Computed values

At the r²SCAN on HSE06 geometries level, the Sc_Ga-N_i associate in wurtzite GaN (charge +2, spin 1/2, about Cs symmetry, nucleus: Ga with 4 N at 1.89 to 2.04 Å, 2.04 Å from the atom with the most spin, mean of 2 alike) shows an e²qQ/h for ⁶⁹Ga of 65.1 MHz and a spin density integrated over the atom's Voronoi cell of 0.034 electrons.